Calculations on ordered InP₀.₅As₀.₅ [Cm, No. 8] with DFT (PBE) yield a volumetric mass density of 4.975 g/cc, a mean nearest-neighbour distance of 2.607 Å, a unit-cell edge length a of 14.24 Å, a cell length b of 4.293 Å, a c-axis length of 7.442 Å and a β angle of the conventional unit cell of 100.0 deg.

With DFT (PBEsol), we obtain for GaAlO₃ [Cm, No. 8] (-0.75% biaxial strain in the (001) plane) an atomic volume of 10 Å3/atom.

Calculations on zirconium disulphide (ZrS₂) [Fm-3m, No. 225] with DFT (PBEsol) yield an atomic volume of 20 Å3/atom.

With r2SCAN meta-GGA, we obtain for ordered In₀.₇₅Ga₀.₂₅P [Cmmm, No. 65] an atomic volume of 20 Å3/atom.